Calculated properties

Crystal; Space group; Case; Theory; Frequency of the lowest Γ-point optical mode (negative values denote imaginary frequencies) [cm-1]
rhombohedral Cd4Zn3S6Se; R3m, rhombohedral; at 4 GPa; DFT-r2SCAN; 20.65
monoclinic Cu3In2AlO6 (copper indium aluminum oxide); C2/m, monoclinic; -; DFT-PBEsol; 54.39
TaRhCoZn; I-4m2; at 20 GPa; DFT-HSE06; 170.7
Hg2Zn4TeSSe4; C2; +2.4% shear strain between [100] and [010]; Stillinger-Weber (force field); 63.14
rhombohedral Ba3SiS4O; R3m, rhombohedral; on the lattice of Ba3GeS4O; DFT-r2SCAN; 35.91
Sr3VPO8; R3m; -; DFT-r2SCAN; -63.85
trigonal WTiSi2C4; P3m1, trigonal; -; DFT-r2SCAN; 68.43
orthorhombic Ga3AlP3Sb; Amm2, orthorhombic; on the lattice of Ga3AlAs3Sb; DFT-PBEsol; 56.70